Computed values

3C-SiC (F-43m), Ta on C's site, charge +3, Ta relaxed off the site, like an interstitial beside a vacancy, no free-carrier scattering / PBEsol (partly with r2SCAN force constants) + T-matrix and Boltzmann transport (remark: the same calculation in r2SCAN missed its lab check on dopants that give free carriers; the defect's scattering is probably a little low; may not be converged in the phonon mesh; rough, as it's largely extrapolated to long waves) / κ$_{ph}$ (T = 300 K, n$_{def}$ = 1 × 10²¹ cm⁻³) 30.0 W/m-K